Simulation summary

Task: estimate the r2SCAN+rVV10 result for Ba$_{4}$As$_{2}$O (P2$_{1}$/m, monoclinic).
Answer: modulus of rigidity 13.7 GPa, E 35.1 GPa, Poisson's ratio (μ) 0.28, density ρ 4.97 g/cm³, bulk modulus 24.5 GPa and universal anisotropy index (5G_V/G$_{R}$ + K$_{V}$/K$_{R}$ − 6) 3.0

Task: estimate the r²SCAN result for RhSbF$_{6}$ (Fm$\bar{3}$m, cubic).
Answer: modulus of rigidity 33.2 GPa, E 89.0 GPa, Poisson's ratio (μ) 0.34, density ρ 3.96 g/cm³, bulk modulus 93.6 GPa and universal anisotropy index (5G_V/G$_{R}$ + K$_{V}$/K$_{R}$ − 6) 9.4

Q: What does r²SCAN give for silicon dioxide (SiO$_{2}$) (Fd$\bar{3}$m, cubic)?
A: The modulus of rigidity is 57.7 GPa, the E is 154 GPa, the Poisson's ratio (μ) is 0.34, the density ρ is 1.97 g/cm³, the bulk modulus is 158 GPa and the universal anisotropy index (5G_V/G$_{R}$ + K$_{V}$/K$_{R}$ − 6) is 1.3.
When SiO2 (Fd-3m) is measured, the density is 2.194 g/cm³ (β-cristobalite, X-ray density). When SiO2 (amorphous) is measured, the shear modulus is 30 GPa, the Young's modulus is 70 GPa (293 K) and the Poisson's ratio is 0.17 (glass). When SiO2 (amorphous, fused silica) is measured, the bulk modulus is 36.9 GPa (Corning 7940).

Task: estimate the r2SCAN+rVV10 result for Sc$_{12}$Ir$_{3}$Br$_{16}$ (P$\bar{1}$, triclinic).
Answer: modulus of rigidity 11.0 GPa, E 27.2 GPa, Poisson's ratio (μ) 0.24, density ρ 4.64 g/cm³, bulk modulus 14.3 GPa and universal anisotropy index (5G_V/G$_{R}$ + K$_{V}$/K$_{R}$ − 6) 2.9

Q: What does r2SCAN+U give for CrSnMoO$_{6}$ (P4$_{2}$nm, tetragonal)?
A: The modulus of rigidity is 112 GPa, the E is 289 GPa, the Poisson's ratio (μ) is 0.29, the density ρ is 6.03 g/cm³, the bulk modulus is 226 GPa and the universal anisotropy index (5G_V/G$_{R}$ + K$_{V}$/K$_{R}$ − 6) is 1.3.

Task: estimate the r²SCAN result for Y2MnGe2 (C2/m).
Answer: modulus of rigidity 62.7 GPa, E 150 GPa, Poisson's ratio (μ) 0.20, density ρ 5.95 g/cm³, bulk modulus 82.7 GPa and universal anisotropy index (5G_V/G$_{R}$ + K$_{V}$/K$_{R}$ − 6) 0.15

Task: estimate the r²SCAN result for CaSc$_{2}$Mg (P4mm, tetragonal).
Answer: modulus of rigidity 20.4 GPa, E 52.0 GPa, Poisson's ratio (μ) 0.27, density ρ 2.30 g/cm³, bulk modulus 38.2 GPa and universal anisotropy index (5G_V/G$_{R}$ + K$_{V}$/K$_{R}$ − 6) 3.2

Task: estimate the r²SCAN result for La2MgNbO6 (P21/c).
Answer: modulus of rigidity 70.4 GPa, E 183 GPa, Poisson's ratio (μ) 0.30, density ρ 6.35 g/cm³, bulk modulus 154 GPa and universal anisotropy index (5G_V/G$_{R}$ + K$_{V}$/K$_{R}$ − 6) 0.30

Task: estimate the r2SCAN+rVV10 result for Co$_{2}$AsTe$_{2}$ (P6$_{3}$/mmc, hexagonal).
Answer: modulus of rigidity 30.0 GPa, E 76.8 GPa, Poisson's ratio (μ) 0.28, density ρ 7.85 g/cm³, bulk modulus 43.5 GPa and universal anisotropy index (5G_V/G$_{R}$ + K$_{V}$/K$_{R}$ − 6) 1.7

Q: What does r2SCAN+rVV10 give for CaLaAuTe$_{3}$ (P2$_{1}$/m, monoclinic)?
A: The modulus of rigidity is 17.1 GPa, the E is 44.8 GPa, the Poisson's ratio (μ) is 0.31, the density ρ is 6.64 g/cm³, the bulk modulus is 38.5 GPa and the universal anisotropy index (5G_V/G$_{R}$ + K$_{V}$/K$_{R}$ − 6) is 0.67.

Q: What does r2SCAN+rVV10 give for caesium selenide (Cs$_{2}$Se) (Pnma, orthorhombic)?
A: The modulus of rigidity is 5.6 GPa, the E is 14.9 GPa, the Poisson's ratio (μ) is 0.33, the density ρ is 4.46 g/cm³, the bulk modulus is 13.0 GPa and the universal anisotropy index (5G_V/G$_{R}$ + K$_{V}$/K$_{R}$ − 6) is 1.3.
In experiments on Cs2Se (phase not stated), the density is 4.39 g/cm³ (pycnometric).

Q: What does r2SCAN+rVV10 give for Tl4HgBr6 (P4/mnc)?
A: The modulus of rigidity is 10.5 GPa, the E is 27.2 GPa, the Poisson's ratio (μ) is 0.30, the density ρ is 7.29 g/cm³, the bulk modulus is 22.4 GPa and the universal anisotropy index (5G_V/G$_{R}$ + K$_{V}$/K$_{R}$ − 6) is 0.36.

Task: estimate the r2SCAN+rVV10 result for C4H8CdCl2N8 (P21/c).
Answer: modulus of rigidity 9.8 GPa, E 25.3 GPa, Poisson's ratio (μ) 0.30, density ρ 2.25 g/cm³, bulk modulus 17.6 GPa and universal anisotropy index (5G_V/G$_{R}$ + K$_{V}$/K$_{R}$ − 6) 2.9

Q: What does r²SCAN give for RhAg$_{2}$Zn$_{5}$ (I4/mmm, tetragonal)?
A: The modulus of rigidity is 45.8 GPa, the E is 122 GPa, the Poisson's ratio (μ) is 0.34, the density ρ is 9.24 g/cm³, the bulk modulus is 125 GPa and the universal anisotropy index (5G_V/G$_{R}$ + K$_{V}$/K$_{R}$ − 6) is 1.6.

Q: What does r2SCAN+U give for FeTi3V2(PO4)6 (R3)?
A: The modulus of rigidity is 61.2 GPa, the E is 159 GPa, the Poisson's ratio (μ) is 0.30, the density ρ is 3.29 g/cm³, the bulk modulus is 132 GPa and the universal anisotropy index (5G_V/G$_{R}$ + K$_{V}$/K$_{R}$ − 6) is 0.07.

Q: What does r²SCAN give for Zr2PdAs2 (P63/mmc)?
A: The modulus of rigidity is 52.8 GPa, the E is 141 GPa, the Poisson's ratio (μ) is 0.33, the density ρ is 7.71 g/cm³, the bulk modulus is 135 GPa and the universal anisotropy index (5G_V/G$_{R}$ + K$_{V}$/K$_{R}$ − 6) is 0.51.